compound & space group & case & functional & remark & result \\
\hline
Al2 Co1 Ru2 & I4/mmm & - & PBEsol & - & orbital moment of the most magnetic element 0.093 μB; Poisson's ratio (Hill average) 0.279; longitudinal speed of sound in a polycrystal 6.499 km/s; transverse speed of sound in a polycrystal 3.601 km/s; elastic Debye temperature 506.9 K \\
Ba2 Co1 N2 & I4/mmm & (001) surface, 19.0 Å film & r2SCAN & doubtful & orbital moment of the most magnetic element 0.106 μB \\
Fe4 Ni1 Pt3 & I4/mmm & - & PBEsol & - & orbital moment of the most magnetic element 0.065 μB; energy of mixing from FePt and FeNi in the P4/mmm structure 4.858 meV/atom \\
Hf3 Mn1 Sc3 Se1 Te1 & P-6 & - & rVV10 & - & orbital moment of the most magnetic element -0.015 μB; energy of mixing from Sc3Hf3MnTe2 and Sc3Hf3MnSe2 in the P-62m structure 4.232 meV/atom \\
manganese disilicide & I4/mmm & - & LDA & - & orbital moment of the most magnetic element 0.003 μB \\
Mn3CrPt12 & Im-3m & - & r2SCAN & - & orbital moment of the most magnetic element 0.011 μB; energy of mixing from MnPt3 and CrPt3 in the Pm-3m structure 4.018 meV/atom; Poisson's ratio (Hill average) 0.319; longitudinal speed of sound in a polycrystal 4.465 km/s; transverse speed of sound in a polycrystal 2.304 km/s; elastic Debye temperature 312.0 K \\
Fe5CoRh2 & I4/mmm & - & r2SCAN & - & orbital moment of the most magnetic element 0.061 μB; energy of mixing from Fe5Rh3 and Fe5Co3 in the Im-3m structure 15.94 meV/atom; Poisson's ratio (Hill average) 0.282; longitudinal speed of sound in a polycrystal 6.209 km/s; transverse speed of sound in a polycrystal 3.424 km/s; elastic Debye temperature 488.6 K \\
Cr3 Mn1 Pt12 & Im-3m & - & r2SCAN & - & orbital moment of the most magnetic element 0.023 μB; energy of mixing from MnPt3 and CrPt3 in the Pm-3m structure 4.884 meV/atom; Poisson's ratio (Hill average) 0.328; longitudinal speed of sound in a polycrystal 4.478 km/s; transverse speed of sound in a polycrystal 2.265 km/s; elastic Debye temperature 307.8 K \\
Fe1 Ni1 Te1 & P-3m1 & - & LDA & - & orbital moment of the most magnetic element 0.050 μB; Poisson's ratio (Hill average) 0.337 \\
Al4 Mn2 Sc1 & I4/mmm & - & r2SCAN & doubtful & orbital moment of the most magnetic element 0.016 μB \\
RhNi3 & Pm-3m & - & rVV10 & - & orbital moment of the most magnetic element 0.057 μB \\
Ni1 Pt1 & I4_1/amd & (001) surface, 5.7 Å film & r2SCAN & doubtful & orbital moment of the most magnetic element 0.034 μB \\